First-principles data

gas-phase dissociative electron attachment e⁻ + SiMe(OMe)3 → SiMe(OMe)2 + OCH3⁻ | ωB97M-V//ωB97X-D3(BJ) (remark: not checked against measurements) | thermochemical threshold energy at 0 K 3.82 eV
gas-phase dissociative electron attachment e⁻ + AlH2(NMe3) → AlH(NMe3) + H⁻ | CCSD(T)//ωB97X-D3(BJ) (remark: not checked against measurements) | thermochemical threshold energy at 0 K 1.80 eV
gas-phase dissociative ionization e⁻ + HfCpH → HfCp⁺ + H + 2 e⁻ | ωB97M-V//ωB97X-D3(BJ) (remark: not checked against measurements; a ground state's spin is unsure; spin-contaminated; a structure keeps a stray imaginary mode) | thermochemical threshold energy at 0 K 9.07 eV
the gas-phase dissociative electron attachment e⁻ + Si2F6 → SiF3⁻ + SiF3, parent molecule: hexafluorodisilane | CCSD(T)//ωB97X-D3(BJ) (remark: not checked against measurements) | thermochemical threshold energy at 0 K 1.33 eV
the gas-phase dissociative ionization e⁻ + SnH3Et → SnH2Et + H⁺ + 2 e⁻ | r2SCAN-D4//ωB97X-D3(BJ) (remark: not checked against measurements) | thermochemical threshold energy at 0 K 16.70 eV
the gas-phase dissociative electron attachment e⁻ + CH2=CMeCOOMe → CH3OC(O)CCH2 + CH3⁻, parent molecule: methyl methacrylate | ωB97M-V//ωB97X-D3(BJ) (remark: not checked against measurements) | thermochemical threshold energy at 0 K 4.31 eV
the gas-phase dissociative electron attachment e⁻ + ZrF(OH)3 → Zr(OH)3 + F⁻ | PBE0-D3(BJ)//ωB97X-D3(BJ) (remark: not checked against measurements) | thermochemical threshold energy at 0 K 3.32 eV
gas-phase dissociative ionization e⁻ + Ta(NtBu)(NMe2)2 → Ta(NMe2)2 + NtBu⁺ (rearranged) + 2 e⁻ | r2SCAN-D4//ωB97X-D3(BJ) (remark: not checked against measurements) | thermochemical threshold energy at 0 K 11.90 eV
gas-phase ion-pair formation e⁻ + Ru(allyl)I(CO) → Ru(allyl)I⁻ + CO⁺ + e⁻ | PBE0-D3(BJ)//ωB97X-D3(BJ) (remark: not checked against measurements) | thermochemical threshold energy at 0 K 14.32 eV
reaction IrF3(OH)(g) + e⁻ → IrF3⁻(g) + OH(g) | PBE0-D3(BJ)//ωB97X-D3(BJ) (remark: not checked against measurements; a ground state's spin is unsure) | thermochemical threshold energy at 0 K 0.44 eV
gas-phase dissociative electron attachment e⁻ + W(iPr)Cl5 → WCl5⁻ + iPr | ωB97M-V//ωB97X-D3(BJ) (remark: not checked against measurements; far from the other functionals) | thermochemical threshold energy at 0 K -2.89 eV
gas-phase ion-pair formation e⁻ + Ga(CH2SiMe3)Cl2 → GaCl2⁻ + CH2SiMe3⁺ (rearranged) + e⁻ | B2GP-PLYP-D3(BJ)//ωB97X-D3(BJ) (remark: not checked against measurements) | thermochemical threshold energy at 0 K 6.75 eV
gas-phase ion-pair formation e⁻ + TiMeF3 → TiMeF2⁺ + F⁻ + e⁻ | PBE0-D3(BJ)//ωB97X-D3(BJ) (remark: not checked against measurements) | thermochemical threshold energy at 0 K 11.01 eV
gas-phase ion-pair formation e⁻ + P(OEt) → P⁻ + OEt⁺ (rearranged) + e⁻ | CCSD(T)//ωB97X-D3(BJ) (remark: not checked against measurements) | thermochemical threshold energy at 0 K 8.84 eV
gas-phase ion-pair formation e⁻ + SiEt2Cl → SiEtCl⁻ + C2H5⁺ + e⁻ | CCSD(T)//ωB97X-D3(BJ) (remark: not checked against measurements) | thermochemical threshold energy at 0 K 9.42 eV
ZrO + O⁻ channel of DEA to gaseous ZrO2 | B2GP-PLYP-D3(BJ)//ωB97X-D3(BJ) (remark: not checked against measurements; a ground state's spin is unsure) | thermochemical threshold energy at 0 K 5.15 eV